Simulation summary

[DFT-r2SCAN] alpha-quartz SiO2 (P3221), C on O's site next to Mg on Si's site, charge 0, C1 symmetry, atom: the defect's C, with 1 O and 1 Si as neighbours (remark: the ground state's spin is unsure): bond angle O-C-Si = 143 degrees